{"formula": "anatase TiO2", "sg": "I41/amd", "observed": "band gap = 3.2 eV (anatase, bulk value)", "xc": "RS-DDH", "calculated Eg [eV]": 3.65}